compound	space group	system	method	remark	result
GaScY(100) surface	P4/nmm	10.6 Å thick	r2SCAN+D3(BJ)+SOC	-	electronic density of states near the Fermi level (within about 0.2 eV) 1.437 states/eV per atom
BaCa2Sn	Cmcm	-	SOGGA	-	electronic density of states near the Fermi level (within about 0.2 eV) 0.601 states/eV per atom
V2Te3	-	Bi substituting for Te (site 1 of 3) in a sheet, 5.56% Bi	r2SCAN meta-GGA	-	electronic density of states near the Fermi level (within about 0.4 eV) 0.517 states/eV per atom
Ag₂Al	P4/nmm	-	EAM (force field)	-	atomic volume 16.8 Å^3/atom
F₆MoSr	P312	-	r2SCAN meta-GGA	-	unit-cell parameter a 5.392 Å; length of lattice vector c 5.354 Å
Nb4AsP3	Pc	neutral As vacancy, 32-atom cell, from the pure elements	WC	doubtful: it includes the strain energy of another functional's geometry	defect formation enthalpy ΔHf 3.90 eV
K₃NaO₂	P-3m1	-	HSE06 hybrid DFT	-	calculated electronic band gap 1.43 eV
ScGa3Al2N6	R3	neutral Al vacancy (site 1 of 2), 48-atom cell	r2SCAN meta-GGA	-	net spin magnetisation per cell 3 μB; largest atomic spin magnetic moment 0.543 μB
SeTa₂	-	neutral vacant Ta site (Va_Ta) (14-fold site) in a sheet, periodic cell with 54 atoms	r2SCAN meta-GGA	-	thickness d from the bottommost to the topmost atom 7.263 Å; average nearest-neighbor outward relaxation at the defect site -0.045 Å; largest host-atom relaxation distance 0.182 Å
Pd₂Ti	I4/mmm	Sn on the Pd site (Sn_Pd), 1 out of 18	r2SCAN meta-GGA	-	electronic density of states near the Fermi level (within about 0.4 eV) 0.510 states/eV per atom
MnC4N6	P42/mnm	-	DFT (PBEsol)	not the ground state	G_Hill 8.01 GPa; Young's modulus (Voigt–Reuss–Hill average) 22.04 GPa; C11 20.74 GPa; C12 18.90 GPa
K2Li2RhO4	C2/m	F substituting for O (3-fold site), 1 in 16	DFT (PBEsol)	-	calculated maximum gap around the Fermi energy 0.314 eV; calculated E_gap (HOMO-LUMO) 0.000 eV
BaGaPd₂	R-3m	-	SOGGA	-	electronic density of states near the Fermi level (within about 0.2 eV) 0.487 states/eV per atom; average Fermi velocity 5.074 10⁵ m/s
BMgO₃Rb	P2₁3	neutral vacant Mg site (Va_Mg), periodic cell with 24 atoms	HSE06 hybrid DFT	-	calculated maximum gap around the Fermi energy 4.673 eV; calculated E_gap (HOMO-LUMO) 0.128 eV; net spin magnetisation per cell 2 μB; largest atomic spin magnetic moment 0.386 μB
Co₄Fe₃Mn₅Si₂Sn₂	I-42m	-	HSE03	-	electronic density of states near the Fermi level (within about 0.4 eV) 0.497 states/eV per atom; spin polarisation of the electronic states near the Fermi level -48.66 %; largest atomic spin magnetic moment 3.878 μB
CGa₂V₃	P4₁32	Al on the Ga site (Al_Ga), 1 out of 8	r2SCAN meta-GGA	-	unit-cell parameter a 6.607 Å; average distance from the impurity site to the 12 nearest atoms 2.681 Å; lattice volume change on a per-atom basis 0.144 %